Computed values

4H-gallium monoselenide (ε_biax = +1.5% in the (0001) plane) was studied in MACE-MPA-0+D3(BJ) (machine-learned potential), where its total energy per atom referenced to zero strain equals 3.616 meV atom⁻¹ and its average of the two in-plane principal stresses (tension taken as positive) equals 1.516 GPa.
Within CHGNet 0.3.0 (machine-learned potential), GeSiO₄ (I-4) (ε_biax = -3% in the (001) plane) is found to have a volume of 15 Å³/atom.
Be₃MgO₄ (I-42m) (ε_biax = -1.5% in the (100) plane) was studied in PBE0, where its calculated bandgap equals 8.5 eV.
Within HSE06@PBE, a sheet of HfSn₃S₈ is found to have a calculated bandgap of 1.8 eV.
Within DFT (PBE), Hf₂Zr₃MoN₆ (Cm) (ε_biax = -2.25% in the (100) plane) is found to have a length of lattice vector a of 12.46 angstrom, a cell length b of 3.051 angstrom, a unit-cell parameter c of 7.547 angstrom, a ρ of 9.923 g/cm^3, an avg. NN distance rNN of 2.205 angstrom and a distance from hafnium to the closest atom in its first coordination shell of 2.197 angstrom.
Hg2SSe (P3m1) was studied in Stillinger-Weber (force field), where its volume equals 27 Å³/atom.
Experimentally, RuO2 (rutile, P42/mnm) at ambient pressure has a band gap of 0 eV (metallic, no gap). modified-fluorite ruthenium oxide (at 3 GPa) was studied in DFT (PBEsol), where its calculated bandgap equals 0.0 eV.
Within DFT (LDA), Sn₂SSe (R-3m) (ε_biax = -3% in the (10-10) plane) is found to have a total energy per atom referenced to zero strain of 12.41 meV atom⁻¹ and an average of the two in-plane principal stresses (tension taken as positive) of -2.853 GPa.
HgZn5Te6 (Cm) (-3% biaxial strain in the (100) plane) was studied in DFT (r2SCAN), where its length of lattice vector a equals 7.682 angstrom, its cell length b equals 12.73 angstrom, its unit-cell parameter c equals 7.350 angstrom, its ρ equals 6.304 g/cm^3, its avg. NN distance rNN equals 2.616 angstrom and its distance from tellurium to the closest atom in its first coordination shell equals 2.590 angstrom.
Within DFT (PBE), Ge₃Si₃N₈ (Pm) (ε_biax = +2% in the (100) plane) (remark: doubtful) is found to have a total energy per atom referenced to zero strain of 9.680 meV atom⁻¹.
In the lab, unstrained TiO2 (anatase, I41/amd) shows a hole mass of 0.8 m_e. TiO2-II (Pbcn) (+1.6% uniaxial strain along [001], other dimensions held) was studied in DFT (PBEsol), where its direction-averaged hole mass mh (harmonic mean) equals 1.386 m_e, its total energy per atom referenced to zero strain equals 2.700 meV atom⁻¹ and its stress along the uniaxial loading direction (positive for tension) equals 5.833 GPa.
Within DFT (PBE), Mn7Co (Cmmm) (remark: doubtful: it includes the strain energy of another functional's geometry) is found to have a formation energy per atom of 0.1 eV atom⁻¹.
Within B3LYP, NaMg2Ta3O10 (P4/mmm) is found to have a calculated bandgap of 3.3 eV.
LaSnAlTiO6 (F-43m) (+2% uniaxial strain along [111], other dimensions held) was studied in SCAN (remark: doubtful), where its direction-averaged hole mass mh (harmonic mean) equals 0.989 m_e.
Within r2SCAN+SOC, Sc₂InAlN₄ (P4/mmm) is found to have a B0 of 203 GPa.
In2GaAlO6 (R3) (-1.6% biaxial strain in the (0001) plane) was studied in DFT (PBE), where its total energy per atom referenced to zero strain equals 7.311 meV atom⁻¹ and its average of the two in-plane principal stresses (tension taken as positive) equals -6.325 GPa.